First-principles data

a film of NaI (100) [Fm-3m] on Y6WO12 (11-20) [R-3] was studied in r2SCAN+rVV10 with HSE06 band edges, where its hole barrier from NaI into Y6WO12 equals 0.509 eV and its electron barrier from Y6WO12 into NaI equals 0.560 eV. a film of MgBr2 (0001) [P-3m1] on SnSe (100) [Pnma] was studied in r2SCAN+rVV10 with HSE06 band edges, where its hole barrier from MgBr2 into SnSe equals -3.25 eV and its electron barrier from SnSe into MgBr2 equals 1.23 eV.